Calculated properties

Within rev-vdW-DF2, the band of the skeletal bend at N bonded to two C and Hf (mixed with the skeletal bend at Hf bonded to four N and Si; one mode per cell) at the reacting site after the step Hf(NEtMe)4 → Hf(NEtMe)3* + NEtMe* on bare beta-Si₃N₄ (0001) (1.5 nm² cell) (remark: such values missed their lab check in r2SCAN+rVV10; the product may have lower forms) is found to have a harmonic vibrational wavenumber ν̃ of 406 1/cm.
Within r²SCAN+rVV10, the band of the Se-H stretch of SeH bonded to Si (one mode per cell) at the reacting site after the step H2Se(g) → SeH* + H* (at the two atoms of one dimer (bare Si and bare Si)) on otherwise Cl-terminated Si(001)-2×1 (2.4 nm² cell) (remark: the product may have lower forms) is found to have a harmonic vibrational wavenumber ν̃ of 2388 1/cm, a band position with Morse anharmonic correction of 2293 1/cm and a ν̃_harm with H replaced by ²H of 1700 1/cm.